Task: estimate the r2SCAN result for ordered BeTe₀.₅Se₀.₅ (I4̄2d, tetragonal).
Answer: lattice thermal conductivity along a at 300 K by the Boltzmann equation in r2SCAN 42.04 W/(m K), lattice thermal conductivity along b at 300 K by the Boltzmann equation in r2SCAN 42.04 W/(m K), lattice thermal conductivity along c at 300 K by the Boltzmann equation in r2SCAN 42.63 W/(m K), free path beyond which half of the heat is carried at 300 K by the Boltzmann equation in r2SCAN 172.4 nm, mean lattice thermal conductivity with one isotope of each element at 300 K by the Boltzmann equation in r2SCAN 65.30 W/(m K) and share of the heat-carrying phonons' scattering that is by four-phonon collisions at 300 K by the Boltzmann equation in r2SCAN 6.0 %

Task: estimate the r2SCAN result for K3PS4 (Pnma).
Answer: lattice thermal conductivity along a at 300 K by the Boltzmann equation in r2SCAN 0.49 W/(m K), lattice thermal conductivity along b at 300 K by the Boltzmann equation in r2SCAN 0.60 W/(m K), lattice thermal conductivity along c at 300 K by the Boltzmann equation in r2SCAN 0.40 W/(m K), free path beyond which half of the heat is carried at 300 K by the Boltzmann equation in r2SCAN 4.6 nm, mean lattice thermal conductivity with one isotope of each element at 300 K by the Boltzmann equation in r2SCAN 0.50 W/(m K) and share of the heat-carrying phonons' scattering that is by four-phonon collisions at 300 K by the Boltzmann equation in r2SCAN 19.2 %

Q: What does r2SCAN give for Zn3BeSe4 (P-43m)?
A: The lattice thermal conductivity along a at 300 K by the Boltzmann equation in r2SCAN is 15.96 W/(m K), the lattice thermal conductivity along b at 300 K by the Boltzmann equation in r2SCAN is 15.96 W/(m K), the lattice thermal conductivity along c at 300 K by the Boltzmann equation in r2SCAN is 15.96 W/(m K), the free path beyond which half of the heat is carried at 300 K by the Boltzmann equation in r2SCAN is 124.2 nm, the mean lattice thermal conductivity with one isotope of each element at 300 K by the Boltzmann equation in r2SCAN is 17.23 W/(m K) and the share of the heat-carrying phonons' scattering that is by four-phonon collisions at 300 K by the Boltzmann equation in r2SCAN is 13.3 %.

Task: estimate the r2SCAN result for Ba₂GeAs₂ (P2₁/c, monoclinic).
Answer: lattice thermal conductivity along a at 300 K by the Boltzmann equation in r2SCAN 1.44 W/(m K), lattice thermal conductivity along b at 300 K by the Boltzmann equation in r2SCAN 1.55 W/(m K), lattice thermal conductivity along c at 300 K by the Boltzmann equation in r2SCAN 1.54 W/(m K), free path beyond which half of the heat is carried at 300 K by the Boltzmann equation in r2SCAN 27.1 nm, mean lattice thermal conductivity with one isotope of each element at 300 K by the Boltzmann equation in r2SCAN 1.53 W/(m K) and share of the heat-carrying phonons' scattering that is by four-phonon collisions at 300 K by the Boltzmann equation in r2SCAN 5.7 %

Task: estimate the r2SCAN result for Ca₃Zr₂O₇ (Cmc2₁, orthorhombic).
Answer: lattice thermal conductivity along a at 300 K by the Boltzmann equation in r2SCAN 3.25 W/(m K), lattice thermal conductivity along b at 300 K by the Boltzmann equation in r2SCAN 3.82 W/(m K), lattice thermal conductivity along c at 300 K by the Boltzmann equation in r2SCAN 3.65 W/(m K), free path beyond which half of the heat is carried at 300 K by the Boltzmann equation in r2SCAN 34.3 nm, mean lattice thermal conductivity with one isotope of each element at 300 K by the Boltzmann equation in r2SCAN 3.58 W/(m K) and share of the heat-carrying phonons' scattering that is by four-phonon collisions at 300 K by the Boltzmann equation in r2SCAN 10.9 %

Q: What does r2SCAN give for InNbO4 (C2/m)?
A: The lattice thermal conductivity along a at 300 K by the Boltzmann equation in r2SCAN is 5.59 W/(m K), the lattice thermal conductivity along b at 300 K by the Boltzmann equation in r2SCAN is 9.04 W/(m K), the lattice thermal conductivity along c at 300 K by the Boltzmann equation in r2SCAN is 4.86 W/(m K), the free path beyond which half of the heat is carried at 300 K by the Boltzmann equation in r2SCAN is 36.2 nm, the mean lattice thermal conductivity with one isotope of each element at 300 K by the Boltzmann equation in r2SCAN is 6.59 W/(m K) and the share of the heat-carrying phonons' scattering that is by four-phonon collisions at 300 K by the Boltzmann equation in r2SCAN is 7.8 %.

Q: What does r2SCAN+rVV10 give for AgZnGaS₃ (Cm, monoclinic)?
A: The lattice thermal conductivity along a at 300 K by the Boltzmann equation in r2SCAN is 2.51 W/(m K), the lattice thermal conductivity along b at 300 K by the Boltzmann equation in r2SCAN is 3.61 W/(m K), the lattice thermal conductivity along c at 300 K by the Boltzmann equation in r2SCAN is 2.54 W/(m K), the free path beyond which half of the heat is carried at 300 K by the Boltzmann equation in r2SCAN is 60.6 nm, the mean lattice thermal conductivity with one isotope of each element at 300 K by the Boltzmann equation in r2SCAN is 2.98 W/(m K) and the share of the heat-carrying phonons' scattering that is by four-phonon collisions at 300 K by the Boltzmann equation in r2SCAN is 28.0 %.

Task: estimate the r2SCAN+rVV10 result for Sn8Te7Se (R3m) (remark: without scattering by electrons).
Answer: lattice thermal conductivity along a at 300 K by the Boltzmann equation in r2SCAN 1.72 W/(m K), lattice thermal conductivity along b at 300 K by the Boltzmann equation in r2SCAN 1.72 W/(m K), lattice thermal conductivity along c at 300 K by the Boltzmann equation in r2SCAN 1.64 W/(m K), mean lattice thermal conductivity with one isotope of each element at 300 K by the Boltzmann equation in r2SCAN 1.71 W/(m K) and lattice thermal conductivity in its best direction at 300 K by the Boltzmann equation in r2SCAN 1.72 W/(m K)

Q: What does r2SCAN give for ordered CuInSe₁.₅S₀.₅ (C2, monoclinic)?
A: The lattice thermal conductivity along a at 300 K by the Boltzmann equation in r2SCAN is 6.63 W/(m K), the lattice thermal conductivity along b at 300 K by the Boltzmann equation in r2SCAN is 6.01 W/(m K), the lattice thermal conductivity along c at 300 K by the Boltzmann equation in r2SCAN is 6.33 W/(m K), the free path beyond which half of the heat is carried at 300 K by the Boltzmann equation in r2SCAN is 265.5 nm, the mean lattice thermal conductivity with one isotope of each element at 300 K by the Boltzmann equation in r2SCAN is 6.38 W/(m K) and the share of the heat-carrying phonons' scattering that is by four-phonon collisions at 300 K by the Boltzmann equation in r2SCAN is 16.9 %.

Q: What does r2SCAN give for KTiPSe₅ (C2/m, monoclinic)?
A: The lattice thermal conductivity along a at 300 K by the Boltzmann equation in r2SCAN is 0.37 W/(m K), the lattice thermal conductivity along b at 300 K by the Boltzmann equation in r2SCAN is 0.90 W/(m K), the lattice thermal conductivity along c at 300 K by the Boltzmann equation in r2SCAN is 0.37 W/(m K), the free path beyond which half of the heat is carried at 300 K by the Boltzmann equation in r2SCAN is 14.9 nm, the mean lattice thermal conductivity with one isotope of each element at 300 K by the Boltzmann equation in r2SCAN is 0.56 W/(m K) and the share of the heat-carrying phonons' scattering that is by four-phonon collisions at 300 K by the Boltzmann equation in r2SCAN is 21.0 %.

Task: estimate the r2SCAN result for CaSmMgNbO₆ (Pc, monoclinic).
Answer: lattice thermal conductivity along a at 300 K by the Boltzmann equation in r2SCAN 3.45 W/(m K), lattice thermal conductivity along b at 300 K by the Boltzmann equation in r2SCAN 3.07 W/(m K), lattice thermal conductivity along c at 300 K by the Boltzmann equation in r2SCAN 3.53 W/(m K), free path beyond which half of the heat is carried at 300 K by the Boltzmann equation in r2SCAN 44.3 nm, mean lattice thermal conductivity with one isotope of each element at 300 K by the Boltzmann equation in r2SCAN 3.41 W/(m K) and share of the heat-carrying phonons' scattering that is by four-phonon collisions at 300 K by the Boltzmann equation in r2SCAN 6.5 %

Q: What does r2SCAN give for orthorhombic antiperovskite Ca₃GeO (Pnma, orthorhombic)?
A: The lattice thermal conductivity along a at 300 K by the Boltzmann equation in r2SCAN is 2.91 W/(m K), the lattice thermal conductivity along b at 300 K by the Boltzmann equation in r2SCAN is 2.66 W/(m K), the lattice thermal conductivity along c at 300 K by the Boltzmann equation in r2SCAN is 2.98 W/(m K), the free path beyond which half of the heat is carried at 300 K by the Boltzmann equation in r2SCAN is 3.5 nm, the mean lattice thermal conductivity with one isotope of each element at 300 K by the Boltzmann equation in r2SCAN is 2.91 W/(m K) and the share of the heat-carrying phonons' scattering that is by four-phonon collisions at 300 K by the Boltzmann equation in r2SCAN is 15.2 %.